formula	symmetry	system	theory	remark	result
clean CoSi2(111) with the surface stacking sequence Si/Co/Si	-	surface Si atom (bonded to 3 Co and 3 Si, and to C of the adsorbate; 0.1 Å below the adsorbate-free surface's top heavy atom) beside intact adsorbed CF3, adsorbed at a surface density of 0.91 × 10¹⁴ per cm²	RPBE ΔSCF on r2SCAN+rVV10 geometries	its lab check passed, but had no case like this; at best metastable, as a reacted form is lower	binding energy of the Si 2p3/2 photoemission line (zero at the Fermi level, calibrated using one measured line) 99.14 eV; Si 2p3/2 chemical shift referenced to the substrate's own Si 2p3/2 line -0.36 eV
Pt (platinum)	Fm-3m, #225	Cd substituting for Pt at the (111) coherent twin boundary	PBEsol on r2SCAN geometries	not checked against measurements	E_seg at the site nearest the fault plane, negative for binding -0.037 eV; segregation energy at the lowest-energy site near the fault (negative = bound) -0.063 eV